At the LDA level, a perovskite cell of 8 CaTiO₃ units with co-substitution of 4 Ca by La and 4 Ti by Ga (one SQS supercell relaxed to zero stress, P1 symmetry, pseudocubic a ≤ b ≤ c) (remark: the same calculation in r2SCAN+rVV10 missed its lab check; the perovskite cell's tilts and polarity may come from its cation order) shows a soft-mode frequency along a of 211 cm-1, a soft-mode frequency along b of 99 cm-1, a soft-mode frequency along c of 230 cm-1, a soft-mode share of the ionic permittivity along a of 0.11, a soft-mode share of the ionic permittivity along b of 0.37 and a soft-mode share of the ionic permittivity along c of 0.29.

At the r2SCAN+rVV10 level, perovskite SrTiO3 ((110) film at +3% biaxial strain, space group Cc, pseudocubic axes a ≤ b) (remark: this method missed its lab check; the cell is polar, so this may be a frozen ferroelectric's response; r2SCAN+rVV10 missed a lab check of how strain shifts anatase's soft mode; omits the quantum motion that keeps real SrTiO3 non-polar) shows a soft-mode frequency along a of 77 cm-1, a soft-mode frequency along b of 77 cm-1, a soft-mode frequency along c of 66 cm-1, a soft-mode share of the ionic permittivity along a of 0.10, a soft-mode share of the ionic permittivity along b of 0.10 and a soft-mode share of the ionic permittivity along c of 0.25.

According to LDA, GdScO₃ perovskite (P21/m phase, (001) film, biaxial strain of 0%, a ≤ b in pseudocubic notation) (remark: the same calculation in r2SCAN+rVV10 missed its lab check; functionals give different space groups; r2SCAN+rVV10 missed a lab check of how strain shifts anatase's soft mode) has a soft-mode frequency along a of 174 cm-1, a soft-mode frequency along b of 137 cm-1, a soft-mode frequency along c of 174 cm-1, a soft-mode share of the ionic permittivity along a of 0.28, a soft-mode share of the ionic permittivity along b of 0.59 and a soft-mode share of the ionic permittivity along c of 0.28.

At the LDA level, rutile-structured TiO₂ (fully strained epitaxial (100) film on MoO₂, C2 phase, ideal rutile axes) (remark: the same calculation in r2SCAN+rVV10 missed its lab check; one mode may be slightly unstable; r2SCAN+rVV10 missed a lab check of how strain shifts anatase's soft mode; undoped rutile TiO2 comes out much too soft) shows a soft-mode frequency along a of 159 cm-1, a soft-mode frequency along b of 126 cm-1, a soft-mode frequency along c of 170 cm-1, a soft-mode share of the ionic permittivity along a of 0.93, a soft-mode share of the ionic permittivity along b of 0.28 and a soft-mode share of the ionic permittivity along c of 0.99.

According to LDA, rutile-type TiO₂ with 1 La and 1 P substituted on the Ti sublattice per 8-formula-unit cell (most stable configuration found, cell and ions fully relaxed, P1 symmetry, ideal rutile axes (a ≤ b)) (remark: the same calculation in r2SCAN+rVV10 missed its lab check; the rutile cell is partly reconstructed; undoped rutile TiO2 comes out much too soft) has a soft-mode frequency along a of 87 cm-1, a soft-mode frequency along b of 234 cm-1, a soft-mode frequency along c of 201 cm-1, a soft-mode share of the ionic permittivity along a of 0.19, a soft-mode share of the ionic permittivity along b of 0.12 and a soft-mode share of the ionic permittivity along c of 0.14.

At the LDA level, BaTiO₃ perovskite (P4mm phase, (001) film, biaxial strain of -1%, a ≤ b in pseudocubic notation) (remark: the same calculation in r2SCAN+rVV10 missed its lab check; functionals give different space groups; the cell is polar, so this may be a frozen ferroelectric's response; r2SCAN+rVV10 missed a lab check of how strain shifts anatase's soft mode) shows a soft-mode frequency along a of 58 cm-1, a soft-mode frequency along b of 54 cm-1, a soft-mode frequency along c of 176 cm-1, a soft-mode share of the ionic permittivity along a of 1, a soft-mode share of the ionic permittivity along b of 1 and a soft-mode share of the ionic permittivity along c of 0.28.

According to LDA, anatase TiO₂:Y,Ta (1 Y and 1 Ta at Ti sites, 16-formula-unit cell) (lowest-energy configuration found, zero stress, space group P1, axes of the ideal anatase cell with a ≤ b) (remark: the same calculation in r2SCAN+rVV10 missed its lab check; the cell is polar, so this may be a frozen ferroelectric's response) has a soft-mode frequency along a of 36 cm-1, a soft-mode frequency along b of 248 cm-1, a soft-mode frequency along c of 320 cm-1, a soft-mode share of the ionic permittivity along a of 0.38, a soft-mode share of the ionic permittivity along b of 0.43 and a soft-mode share of the ionic permittivity along c of 0.25.

At the r2SCAN+rVV10 level, perovskite (SrTiO₃)_8 containing 1 substitutional Si at Ti positions (fully optimized at 0 GPa, space group R3̄, pseudocubic axes chosen so that a ≤ b ≤ c) (remark: this method missed its lab check; omits the quantum motion that keeps real SrTiO3 non-polar) shows a soft-mode frequency along a of 74 cm-1, a soft-mode frequency along b of 74 cm-1, a soft-mode frequency along c of 74 cm-1, a soft-mode share of the ionic permittivity along a of 0.24, a soft-mode share of the ionic permittivity along b of 0.24 and a soft-mode share of the ionic permittivity along c of 0.24.

According to r2SCAN+rVV10, anatase TiO2 with 2 Bi for Ti and 1 O vacancy in 12 formula units (lowest arrangement found, stress-free, space group P1, the ideal anatase cell's axes a ≤ b) (remark: this method missed its lab check; the anatase cell is partly reconstructed) has a soft-mode frequency along a of 266 cm-1, a soft-mode frequency along b of 465 cm-1, a soft-mode frequency along c of 272 cm-1, a soft-mode share of the ionic permittivity along a of 0.13, a soft-mode share of the ionic permittivity along b of 0.14 and a soft-mode share of the ionic permittivity along c of 0.10.

At the PBEsol level, oxygen-deficient Ga-doped rutile TiO₂ (2 Ti-site Ga and 1 O vacancy in 16 f.u.) (energetically most favorable arrangement found, stress-free monoclinic cell (Cm), referred to ideal rutile axes with a ≤ b) (remark: the same calculation in r2SCAN+rVV10 missed its lab check; functionals disagree on how polar it is; the cell is polar, so this may be a frozen ferroelectric's response; undoped rutile TiO2 comes out much too soft) shows a soft-mode frequency along a of 58 cm-1, a soft-mode frequency along b of 58 cm-1, a soft-mode frequency along c of 58 cm-1, a soft-mode share of the ionic permittivity along a of 0.48, a soft-mode share of the ionic permittivity along b of 0.48 and a soft-mode share of the ionic permittivity along c of 0.28.

According to r2SCAN+rVV10, perovskite SrTiO₃ (1 V_Sr + 2 H_i, 8-f.u. supercell) (most stable configuration found, stress-free, Pm symmetry, pseudocubic setting (a ≤ b ≤ c)) (remark: this method missed its lab check; the cell is polar, so this may be a frozen ferroelectric's response; omits the quantum motion that keeps real SrTiO3 non-polar) has a soft-mode frequency along a of 77 cm-1, a soft-mode frequency along b of 70 cm-1, a soft-mode frequency along c of 284 cm-1, a soft-mode share of the ionic permittivity along a of 0.11, a soft-mode share of the ionic permittivity along b of 0.34 and a soft-mode share of the ionic permittivity along c of 0.14.

At the r2SCAN+rVV10 level, anatase TiO₂ co-doped with 2 Sc substituting for Ti and 2 interstitial H per 8 formula units (stress-free P1̄ cell, most stable atomic arrangement found, axes from the ideal anatase unit cell (a ≤ b)) (remark: this method missed its lab check) shows a soft-mode frequency along a of 73 cm-1, a soft-mode frequency along b of 152 cm-1, a soft-mode frequency along c of 279 cm-1, a soft-mode share of the ionic permittivity along a of 0.16, a soft-mode share of the ionic permittivity along b of 0.32 and a soft-mode share of the ionic permittivity along c of 0.12.

According to PBEsol, perovskite (SrZrO₃)_8 containing 4 substitutional Ba at Sr positions (a single unstressed quasirandom supercell of Pmm2 symmetry, pseudocubic cell edges a ≤ b ≤ c) (remark: the same calculation in r2SCAN+rVV10 missed its lab check) has a soft-mode frequency along a of 27 cm-1, a soft-mode frequency along b of 68 cm-1, a soft-mode frequency along c of 62 cm-1, a soft-mode share of the ionic permittivity along a of 0.30, a soft-mode share of the ionic permittivity along b of 0.13 and a soft-mode share of the ionic permittivity along c of 0.21.

According to r2SCAN+rVV10, Sn-substituted anatase TiO₂ (1 Sn on Ti sites per 8 formula units) (film with 0% equibiaxial strain in the (001) plane, P4̄2m symmetry, undistorted anatase axes ordered a ≤ b) (remark: this method missed its lab check; r2SCAN+rVV10 missed a lab check of how strain shifts anatase's soft mode) has a soft-mode frequency along a of 127 cm-1, a soft-mode frequency along b of 127 cm-1, a soft-mode frequency along c of 309 cm-1, a soft-mode share of the ionic permittivity along a of 0.15, a soft-mode share of the ionic permittivity along b of 0.15 and a soft-mode share of the ionic permittivity along c of 0.37.

At the PBEsol level, Sc-doped rutile TiO₂ with 1 Sc replacing Ti and 1 interstitial H per 16 formula units (most stable configuration found, cell and ions fully relaxed, P1 symmetry, ideal rutile axes (a ≤ b)) (remark: the same calculation in r2SCAN+rVV10 missed its lab check; the rutile cell can't hold a distortion that may lower it; functionals disagree on how polar it is; the cell is polar, so this may be a frozen ferroelectric's response; undoped rutile TiO2 comes out much too soft) shows a soft-mode frequency along a of 62 cm-1, a soft-mode frequency along b of 75 cm-1, a soft-mode frequency along c of 72 cm-1, a soft-mode share of the ionic permittivity along a of 0.11, a soft-mode share of the ionic permittivity along b of 0.14 and a soft-mode share of the ionic permittivity along c of 0.20.

At the LDA level, perovskite BaTiO3 ((001) film clamped to the lattice of SrVO3, space group P4mm, pseudocubic axes a ≤ b) (remark: the same calculation in r2SCAN+rVV10 missed its lab check; the cell is polar, so this may be a frozen ferroelectric's response; r2SCAN+rVV10 missed a lab check of how strain shifts anatase's soft mode) shows a soft-mode frequency along a of 187 cm-1, a soft-mode frequency along b of 187 cm-1, a soft-mode frequency along c of 172 cm-1, a soft-mode share of the ionic permittivity along a of 0.11, a soft-mode share of the ionic permittivity along b of 0.11 and a soft-mode share of the ionic permittivity along c of 0.57.

According to LDA, perovskite CaTiO3 ((001) film clamped to the lattice of SrRuO3, space group Pmn21, pseudocubic axes a ≤ b) (remark: the same calculation in r2SCAN+rVV10 missed its lab check; the cell is polar, so this may be a frozen ferroelectric's response; r2SCAN+rVV10 missed a lab check of how strain shifts anatase's soft mode) has a soft-mode frequency along a of 124 cm-1, a soft-mode frequency along b of 124 cm-1, a soft-mode frequency along c of 159 cm-1, a soft-mode share of the ionic permittivity along a of 0.12, a soft-mode share of the ionic permittivity along b of 0.12 and a soft-mode share of the ionic permittivity along c of 0.24.

At the PBEsol level, perovskite (SrTiO₃)_4 containing 1 substitutional Zr at Ti positions ((001) film coherently strained to SrMoO₃, space group P1, pseudocubic axes with a ≤ b) (remark: the same calculation in r2SCAN+rVV10 missed its lab check; for one orientation of the dopants; the cell is polar, so this may be a frozen ferroelectric's response; r2SCAN+rVV10 missed a lab check of how strain shifts anatase's soft mode; omits the quantum motion that keeps real SrTiO3 non-polar) shows a soft-mode frequency along a of 89 cm-1, a soft-mode frequency along b of 94 cm-1, a soft-mode frequency along c of 151 cm-1, a soft-mode share of the ionic permittivity along a of 0.11, a soft-mode share of the ionic permittivity along b of 0.11 and a soft-mode share of the ionic permittivity along c of 0.14.

At the PBEsol level, anatase TiO₂:La,Ta (1 La and 1 Ta at Ti sites, 16-formula-unit cell) (lowest-energy configuration found, zero stress, space group C2, axes of the ideal anatase cell with a ≤ b) (remark: the same calculation in r2SCAN+rVV10 missed its lab check; the cell is polar, so this may be a frozen ferroelectric's response) shows a soft-mode frequency along a of 242 cm-1, a soft-mode frequency along b of 242 cm-1, a soft-mode frequency along c of 313 cm-1, a soft-mode share of the ionic permittivity along a of 0.14, a soft-mode share of the ionic permittivity along b of 0.14 and a soft-mode share of the ionic permittivity along c of 0.11.

At the LDA level, SrZrO₃ perovskite ((110) thin film at a biaxial misfit strain of +2%, Pnma symmetry, a ≤ b in pseudocubic notation) (remark: the same calculation in r2SCAN+rVV10 missed its lab check; r2SCAN+rVV10 missed a lab check of how strain shifts anatase's soft mode) shows a soft-mode frequency along a of 143 cm-1, a soft-mode frequency along b of 143 cm-1, a soft-mode frequency along c of 108 cm-1, a soft-mode share of the ionic permittivity along a of 0.15, a soft-mode share of the ionic permittivity along b of 0.15 and a soft-mode share of the ionic permittivity along c of 0.41.

At the r2SCAN+rVV10 level, perovskite (SrTiO₃)_4 containing 3 substitutional Ba at Sr positions (lowest arrangement found, (001) film clamped to the lattice of SrMoO3, space group Pm, pseudocubic axes a ≤ b) (remark: this method missed its lab check; for one orientation of the dopants; the cell is polar, so this may be a frozen ferroelectric's response; r2SCAN+rVV10 missed a lab check of how strain shifts anatase's soft mode; omits the quantum motion that keeps real SrTiO3 non-polar) shows a soft-mode frequency along a of 132 cm-1, a soft-mode frequency along b of 132 cm-1, a soft-mode frequency along c of 168 cm-1, a soft-mode share of the ionic permittivity along a of 0.12, a soft-mode share of the ionic permittivity along b of 0.12 and a soft-mode share of the ionic permittivity along c of 0.29.

At the r2SCAN+rVV10 level, rutile-structured TiO₂ ((101) film strained 25% of the way to the lattice of RuO2, space group P21/c, the ideal rutile cell's axes) (remark: this method missed its lab check; r2SCAN+rVV10 missed a lab check of how strain shifts anatase's soft mode; undoped rutile TiO2 comes out much too soft) shows a soft-mode frequency along a of 111 cm-1, a soft-mode frequency along b of 121 cm-1, a soft-mode frequency along c of 111 cm-1, a soft-mode share of the ionic permittivity along a of 0.49, a soft-mode share of the ionic permittivity along b of 0.98 and a soft-mode share of the ionic permittivity along c of 0.57.

At the r2SCAN+rVV10 level, oxygen-deficient Al-doped rutile TiO₂ (2 Ti-site Al and 1 O vacancy in 8 f.u.) (lowest-energy configuration found, (110) film strained 50% of the way to the RuO₂ lattice, space group Cm, ideal rutile axes with a ≤ b) (remark: this method missed its lab check; r2SCAN+rVV10 missed a lab check of how strain shifts anatase's soft mode; undoped rutile TiO2 comes out much too soft) shows a soft-mode frequency along a of 271 cm-1, a soft-mode frequency along b of 271 cm-1, a soft-mode frequency along c of 122 cm-1, a soft-mode share of the ionic permittivity along a of 0.24, a soft-mode share of the ionic permittivity along b of 0.24 and a soft-mode share of the ionic permittivity along c of 0.67.

According to r2SCAN+rVV10, rutile-type TiO₂ with 1 Al and 1 Ta substituted on the Ti sublattice per 8-formula-unit cell (lowest-energy configuration found, (110) film epitaxially strained to IrO₂, space group Cm, axes of the ideal rutile cell with a ≤ b) (remark: this method missed its lab check; for one orientation of the dopants; the cell is polar, so this may be a frozen ferroelectric's response; r2SCAN+rVV10 missed a lab check of how strain shifts anatase's soft mode; undoped rutile TiO2 comes out much too soft) has a soft-mode frequency along a of 29 cm-1, a soft-mode frequency along b of 29 cm-1, a soft-mode frequency along c of 65 cm-1, a soft-mode share of the ionic permittivity along a of 0.45, a soft-mode share of the ionic permittivity along b of 0.45 and a soft-mode share of the ionic permittivity along c of 0.46.

At the PBEsol level, anatase TiO2 with 2 La for Ti and 1 O vacancy in 16 formula units (lowest arrangement found, stress-free, space group P1, the ideal anatase cell's axes a ≤ b) (remark: the same calculation in r2SCAN+rVV10 missed its lab check; the anatase cell is partly reconstructed; functionals give different space groups; the cell is polar, so this may be a frozen ferroelectric's response) shows a soft-mode frequency along a of 229 cm-1, a soft-mode frequency along b of 243 cm-1, a soft-mode frequency along c of 297 cm-1, a soft-mode share of the ionic permittivity along a of 0.16, a soft-mode share of the ionic permittivity along b of 0.11 and a soft-mode share of the ionic permittivity along c of 0.08.

According to LDA, an anatase TiO₂ supercell of 8 formula units with 1 Ti replaced by Zn and 1 O vacancy (configuration: lowest energy found, stress: zero, space group: Cm, axes: ideal anatase with a ≤ b) (remark: the same calculation in r2SCAN+rVV10 missed its lab check; the cell is polar, so this may be a frozen ferroelectric's response) has a soft-mode frequency along a of 292 cm-1, a soft-mode frequency along b of 38 cm-1, a soft-mode frequency along c of 278 cm-1, a soft-mode share of the ionic permittivity along a of 0.26, a soft-mode share of the ionic permittivity along b of 0.15 and a soft-mode share of the ionic permittivity along c of 0.10.

At the PBEsol level, a rutile (101) TiO₂/SiO₂ SL (stress-free P21 phase, 1/3 cation-plane repeat, a, b, c directions of ideal rutile) (remark: the same calculation in r2SCAN+rVV10 missed its lab check; functionals disagree on how polar it is; the cell is polar, so this may be a frozen ferroelectric's response; undoped rutile TiO2 comes out much too soft) shows a soft-mode frequency along a of 104 cm-1, a soft-mode frequency along b of 97 cm-1, a soft-mode frequency along c of 104 cm-1, a soft-mode share of the ionic permittivity along a of 0.64, a soft-mode share of the ionic permittivity along b of 0.71 and a soft-mode share of the ionic permittivity along c of 0.20.

At the LDA level, a rutile (100) TiO₂/ZrO₂ SL (2 and 1 cation planes in turn, stress-free, space group Pnn2, the ideal rutile cell's axes) (remark: the same calculation in r2SCAN+rVV10 missed its lab check; the rutile cell can't hold a distortion that may lower it; the cell is polar, so this may be a frozen ferroelectric's response; undoped rutile TiO2 comes out much too soft) shows a soft-mode frequency along a of 179 cm-1, a soft-mode frequency along b of 139 cm-1, a soft-mode frequency along c of 116 cm-1, a soft-mode share of the ionic permittivity along a of 0.55, a soft-mode share of the ionic permittivity along b of 0.15 and a soft-mode share of the ionic permittivity along c of 0.27.

At the PBEsol level, anatase TiO₂:Mg,Ta (1 Mg and 2 Ta at Ti sites, 16-formula-unit cell) (stress-free P4̄m2 cell, most stable atomic arrangement found, axes from the ideal anatase unit cell (a ≤ b)) (remark: the same calculation in r2SCAN+rVV10 missed its lab check) shows a soft-mode frequency along a of 100 cm-1, a soft-mode frequency along b of 100 cm-1, a soft-mode frequency along c of 313 cm-1, a soft-mode share of the ionic permittivity along a of 0.14, a soft-mode share of the ionic permittivity along b of 0.14 and a soft-mode share of the ionic permittivity along c of 0.52.

At the r2SCAN+rVV10 level, perovskite (CaTiO₃)_8 containing 6 substitutional Zr at Ti positions (one SQS supercell relaxed to zero stress, P21 symmetry, pseudocubic a ≤ b ≤ c) (remark: this method missed its lab check; the cell is polar, so this may be a frozen ferroelectric's response) shows a soft-mode frequency along a of 129 cm-1, a soft-mode frequency along b of 124 cm-1, a soft-mode frequency along c of 76 cm-1, a soft-mode share of the ionic permittivity along a of 0.13, a soft-mode share of the ionic permittivity along b of 0.21 and a soft-mode share of the ionic permittivity along c of 0.12.

According to LDA, anatase TiO₂:In,P (1 In and 1 P at Ti sites, 8-formula-unit cell) (configuration: lowest energy found, stress: zero, space group: Cm, axes: ideal anatase with a ≤ b) (remark: the same calculation in r2SCAN+rVV10 missed its lab check) has a soft-mode frequency along a of 177 cm-1, a soft-mode frequency along b of 300 cm-1, a soft-mode frequency along c of 241 cm-1, a soft-mode share of the ionic permittivity along a of 0.14, a soft-mode share of the ionic permittivity along b of 0.22 and a soft-mode share of the ionic permittivity along c of 0.28.

According to LDA, anatase TiO₂ co-doped with 1 Sc substituting for Ti and 1 interstitial Li per 8 formula units (lowest arrangement found, stress-free, space group Cmm2, the ideal anatase cell's axes a ≤ b) (remark: the same calculation in r2SCAN+rVV10 missed its lab check; functionals give different space groups; the cell is polar, so this may be a frozen ferroelectric's response) has a soft-mode frequency along a of 44 cm-1, a soft-mode frequency along b of 63 cm-1, a soft-mode frequency along c of 326 cm-1, a soft-mode share of the ionic permittivity along a of 0.56, a soft-mode share of the ionic permittivity along b of 0.29 and a soft-mode share of the ionic permittivity along c of 0.35.